Simulation summary

Formula	Symmetry	Case	Functional	Remark	Result	measured
Co	Fm-3m	(001) surface, 12.1 Å film	DFT-PBEsol	-	mean density of states in a window of roughly ±0.2 eV centred on EF 1.134 states/eV per atom; spin polarization ratio near the Fermi energy -75.03 %; largest atomic spin magnetic moment 1.881 μ_B	-
trigonal MoSiC2	P3m1	Ga_Si (site 2 of 2), 1 of 8 replaced	DFT-PBEsol	-	mean density of states in a window of roughly ±0.4 eV centred on EF 0.400 states/eV per atom	-
SnPtS3Se	Ima2	neutral S-on-Pt antisite, 24-atom cell, from the pure elements	DFT-PBEsol	-	E_f 2.5 eV	-
In2Al2Se3Te3	-	2D sheet	DFT-PBE	doubtful	E_vac − E_CBM 5.1 eV	-
orthorhombic KSi3P3	Pnma	-	PET-OMAD-S (machine-learned potential)	-	average volume per atom 22 Å³/atom	-
dhcp Al	P6_3/mmc	B_Al (site 2 of 2), 1 of 36 replaced	PBE+rVV10L	-	mean density of states in a window of roughly ±0.4 eV centred on EF 0.400 states/eV per atom	-
monoclinic SnSi2	C2/m	As_Sn (next to 1 Si and 3 Sn), 12.5% As doping	DFT (LDA)	-	mean density of states in a window of roughly ±0.4 eV centred on EF 0.188 states/eV per atom	-
Ag	R-3m	(0001) surface, 4.9 Å film	rev-vdW-DF2	doubtful: the k-mesh, or the interpolation on it, may be too coarse	work function 4.7 eV	Ag (phase not stated): work function 4.6 eV (polycrystal, Richardson value with fitted prefactor, thermionic emission)
SnPt2S3Se3	-	V_Se^0 (site 3 of 3) in a sheet, 27-atom simulation cell	DFT-r2SCAN	-	E_vac − E_CBM 5.1 eV	-
orthorhombic NiFe	Cmmm	Ru_Fe (site 1 of 2), 1 of 18 replaced	MACE-MPA-0 (machine-learned potential)	-	substitution energy 0.4 eV	-
hexagonal NaSnP	P6_3mc	Bi_Sn, 1 of 8 replaced	PW91	doubtful: it includes the strain energy of another functional's geometry	substitution energy 0.8 eV	-
Ga2SeS	-	V_Ga^0 (next to 1 Ga and 3 Se) in a sheet, 36-atom simulation cell	DFT-PBE	-	vertical distance between the top and bottom atoms 5.003 Å; average outward breathing displacement of the defect's nearest neighbours -0.291 Å; displacement d_max of the most displaced host atom 1.440 Å	-
monoclinic CdSnGe2O7	C2	-	DFT-r2SCAN	-	heat of formation -1.8 eV per atom	-
(11-20)-oriented rhombohedral PbSnSTe surface	R3m	8.8-Å-thick slab	revTPSS	doubtful: it includes the strain energy of another functional's geometry	γ_surf 0.3 J/m²	-
trigonal ZrTa2C3	P-3m1	V_C^0 (next to 3 Ta and 3 Zr), 24-atom simulation cell	DFT-PBEsol	-	mean density of states in a window of roughly ±0.4 eV centred on EF 0.309 states/eV per atom	-
Co2Pd	Immm	-	DFT-PBEsol	-	lattice parameter a 2.588 Å; lattice constant b 3.494 Å; length of lattice vector c 7.917 Å	-
WTe2	-	As_Te in a sheet, 1 of 24 replaced	DFT-PBEsol	doubtful	work function 4.8 eV	-
2H-WSe2	-	Bi_W, 1 of 8 replaced	MACE-MPA-0+D3(BJ) (machine-learned potential)	-	substitution energy 3.8 eV	-
alpha-Pt2Si	-	Ge_Si, 1 of 8 replaced	DFT-PBEsol	-	mean density of states in a window of roughly ±0.4 eV centred on EF 0.267 states/eV per atom	-
hexagonal PtCuSn2	P-6m2	V_Sn^0 (next to 6 Pt), 32-atom simulation cell	DFT-PBE	-	mean density of states in a window of roughly ±0.4 eV centred on EF 0.404 states/eV per atom	-
(100)-oriented monoclinic W4Mo surface	C2/m	6.4-Å-thick slab	EAM (force field)	-	γ_surf 3.1 J/m²	-
2H-WSSe	P63mc	sheet, 4 layers	rev-vdW-DF2	doubtful	work function 3.4 eV	-
(100)-oriented tetragonal LiLaBi2 surface	P4/nmm	9.1-Å-thick slab	DFT-r2SCAN	-	calculated band gap Eg 0.0 eV	-
delafossite CuInO2	-	-	r²SCANh	-	calculated minimum vertical band gap 2.182 eV	-
GeSiN2O	Cm	(010) surface, 7.5 Å film	DFT-PBEsol	-	γ_surf 2.0 J/m²	-
Al5GaSe6	-	2D sheet	DFT-PBEsol	doubtful	E_vac − E_CBM 3.8 eV	-
SnGe3Si2N8	Pm	neutral Si interstitial, 28-atom cell	DFT (LDA)	-	calculated widest gap in the density of states around EF 0.427 eV; calculated E_gap (HOMO-LUMO) 0.427 eV	-
Mo2SeTe3	P3m1	Br substituting for Se, 1 in 4	r²SCAN+D3(BJ)	-	substitution energy 0.8 eV	-
epsilon-MoO3	-	F_O (site 2 of 3), 1 of 24 replaced	r²SCAN+rVV10	doubtful: the moment doesn't fit the electron count, so bands are partly filled on this k-mesh	calculated widest gap in the density of states around EF 0.286 eV; calculated E_gap (HOMO-LUMO) 0.000 eV	undoped MoO3 (Pnma): optical gap 3.05 eV (direct edge, optical spectra)
(100)-oriented orthorhombic In2TeS surface	Pmn2_1	8.4-Å-thick slab	DFT-PBEsol	-	calculated band gap Eg 0.9 eV	-
argutite (GeO2)	-	H_i^0, 24-atom supercell, Ge-rich conditions	DFT-PBEsol	-	E_f 1.6 eV	-
GaAl3As4	Amm2	-	BLYP+D3	-	calculated widest gap in the density of states around EF 1.247 eV; calculated E_gap (HOMO-LUMO) 1.247 eV	Ga0.25Al0.75As (alloy, F-43m): band gap 2.0 eV (300 K, indirect, Schottky barrier photoresponse)